Calculated properties

scalar-relativistic LDA run on free pair of neutral tungsten and osmium atoms, lowest state found, E(AB) − E(A) − E(B) (remark: not checked against measurements; lacks spin-orbit coupling, which matters here) finished: pair potential V(r) at r = 1.8 Å = -5.331 eV, pair potential V(r) at r = 2 Å = -7.291 eV
scalar-relativistic Hartree-Fock run on an isolated pair of neutral Cd and Cs atoms, lowest electronic state found, relative to the separate atoms (remark: not checked against measurements) finished: pair potential V(r) at r = 2.4 Å = 3.874 eV, pair potential V(r) at r = 2.6 Å = 2.562 eV, pair potential V(r) at r = 2.8 Å = 1.728 eV, pair potential V(r) at r = 3 Å = 1.133 eV, pair potential V(r) at r = 3.25 Å = 0.664 eV, pair potential V(r) at r = 3.5 Å = 0.386 eV
scalar-relativistic r2SCAN run on free pair of neutral helium and thallium atoms, lowest state found, E(AB) − E(A) − E(B) (remark: not checked against measurements; lacks spin-orbit coupling, which matters here) finished: pair potential V(r) at r = 1.2 Å = 12.26 eV, pair potential V(r) at r = 1.3 Å = 8.368 eV, pair potential V(r) at r = 1.4 Å = 5.771 eV, pair potential V(r) at r = 1.5 Å = 4.014 eV, pair potential V(r) at r = 1.6 Å = 2.809 eV, pair potential V(r) at r = 1.8 Å = 1.389 eV
scalar-relativistic ωB97M-V run on free pair of neutral cobalt and bromine atoms, lowest state found, E(AB) − E(A) − E(B) (remark: not checked against measurements) finished: pair potential V(r) at r = 0.25 Å = 9717.6 eV, pair potential V(r) at r = 0.3 Å = 6407.0 eV, pair potential V(r) at r = 0.35 Å = 4283.0 eV, pair potential V(r) at r = 0.4 Å = 2916.2 eV, pair potential V(r) at r = 0.45 Å = 2065.0 eV, pair potential V(r) at r = 0.5 Å = 1512.3 eV
scalar-relativistic LDA run on an isolated pair of neutral Be and Lu atoms, lowest electronic state found, relative to the separate atoms (remark: not checked against measurements) finished: pair potential V(r) at r = 0.45 Å = 623.3 eV, pair potential V(r) at r = 0.5 Å = 453.4 eV, pair potential V(r) at r = 0.6 Å = 255.0 eV, pair potential V(r) at r = 0.7 Å = 152.8 eV, pair potential V(r) at r = 0.8 Å = 94.33 eV, pair potential V(r) at r = 0.9 Å = 58.79 eV
scalar-relativistic PBE0 run on free pair of neutral antimony and cesium atoms, lowest state found, E(AB) − E(A) − E(B) (remark: not checked against measurements) finished: pair potential V(r) at r = 1.4 Å = 72.96 eV, pair potential V(r) at r = 1.5 Å = 51.41 eV, pair potential V(r) at r = 1.6 Å = 36.09 eV, pair potential V(r) at r = 1.8 Å = 17.46 eV, pair potential V(r) at r = 2 Å = 8.183 eV, pair potential V(r) at r = 2.2 Å = 3.664 eV
scalar-relativistic MP2 run on an isolated pair of neutral B and Ta atoms, lowest electronic state found, relative to the separate atoms (remark: not checked against measurements; lacks spin-orbit coupling, which matters here) finished: pair potential V(r) at r = 0.7 Å = 185.2 eV, pair potential V(r) at r = 0.8 Å = 109.0 eV, pair potential V(r) at r = 0.9 Å = 64.43 eV, pair potential V(r) at r = 1 Å = 38.59 eV, pair potential V(r) at r = 1.1 Å = 22.92 eV, pair potential V(r) at r = 1.2 Å = 13.07 eV
scalar-relativistic Hartree-Fock run on an isolated pair of neutral Mn and Ag atoms, lowest electronic state found, relative to the separate atoms (remark: not checked against measurements) finished: pair potential V(r) at r = 2 Å = 2.456 eV, pair potential V(r) at r = 2.2 Å = 0.867 eV, pair potential V(r) at r = 2.4 Å = 0.116 eV
scalar-relativistic ωB97M-V run on free pair of neutral aluminum and manganese atoms, lowest state found, E(AB) − E(A) − E(B) (remark: not checked against measurements) finished: pair potential V(r) at r = 1.6 Å = 5.238 eV, pair potential V(r) at r = 1.8 Å = 2.435 eV, pair potential V(r) at r = 2 Å = 1.126 eV, pair potential V(r) at r = 2.2 Å = 0.157 eV
scalar-relativistic Hartree-Fock run on free pair of neutral scandium and tungsten atoms, lowest state found, E(AB) − E(A) − E(B) (remark: not checked against measurements; lacks spin-orbit coupling, which matters here) finished: pair potential V(r) at r = 1.6 Å = 10.79 eV, pair potential V(r) at r = 1.8 Å = 5.548 eV, pair potential V(r) at r = 2 Å = 3.447 eV
scalar-relativistic r2SCAN run on free pair of neutral nickel and strontium atoms, lowest state found, E(AB) − E(A) − E(B) (remark: not checked against measurements) finished: pair potential V(r) at r = 2 Å = -1.237 eV
scalar-relativistic ωB97M-V run on free pair of neutral potassium and thallium atoms, lowest state found, E(AB) − E(A) − E(B) (remark: not checked against measurements) finished: pair potential V(r) at r = 0.7 Å = 719.5 eV, pair potential V(r) at r = 0.8 Å = 435.6 eV, pair potential V(r) at r = 0.9 Å = 274.4 eV